crystal; system; functional; remark; result
clean Si(001)-2x1; reaction BH3(g) → BH2* + H* (dissociative adsorption) at facing atoms of two dimer rows (bare Si and bare Si), surface supercell of 2.36 nm²; transition-state theory on RPBE//r2SCAN+rVV10; "r2SCAN+rVV10 missed its lab check on barriers; the path was followed in a higher electronic state"; "log10 of the rate constant of crossing the barrier in s⁻¹ (from the adsorbed state, 400 °C) 7.0; log10 of the rate constant of crossing the barrier in s⁻¹ (from the adsorbed state, 600 °C) 8.1; log10 of the rate constant of crossing the barrier in s⁻¹ (from the adsorbed state, 800 °C) 8.8; log10 of the rate constant of crossing the barrier in s⁻¹ (from the adsorbed state, 1000 °C) 9.3"
amorphous SiO2 with a surface OH concentration of 4.1 per nm²; "reaction O-H* + O-GaMe2* → (O)2GaMe* + CH4 (later ligand exchange; following O-H* + GaMe3 → O-GaMe2* + CH4; the grafted Ga is bonded to one O and one OH of the surface), surface supercell of 1.45 nm²"; transition-state theory on r2SCAN+rVV10; "this method missed its lab check on barriers; one patch of a glass that a learned potential made"; "log10 of the rate constant of crossing the barrier in s⁻¹ (100 °C) -2.5; log10 of the rate constant of crossing the barrier in s⁻¹ (200 °C) 0.8; log10 of the rate constant of crossing the barrier in s⁻¹ (300 °C) 2.9; log10 of the rate constant of crossing the barrier in s⁻¹ (400 °C) 4.4"
(OH + H)/Si0.5Ge0.5(100) (one Si–OH and one Ge–H per dimer, alternate sides of the row); etch step (*Ge)(*GeH)(*Si)Si(OH) + H2O(g) + H2O(g) → (*Ge)(*Si)Si(OH)2 + *GeH2 + H2O(g) (H2O breaking the Si-Ge dimer bond, with a second H2O as the proton's relay), reacting Si initially bonded to O (1.66 Å), Si (2.36 Å), Ge (2.40 Å) and Ge (2.46 Å), breaking the 2.46 Å bond, cell area 1.22 nm²; transition-state theory on rev-vdW-DF2//r2SCAN+rVV10; "r2SCAN+rVV10 missed its lab check on barriers; a higher saddle may lie on the way; one random arrangement of the alloy"; "log10 of the rate constant of crossing the barrier in s⁻¹ (from the adsorbed state, 25 °C) -4.6; log10 of the rate constant of crossing the barrier in s⁻¹ (from the adsorbed state, 250 °C) 1.9; log10 of the rate constant of crossing the barrier in s⁻¹ (from the adsorbed state, 600 °C) 5.2"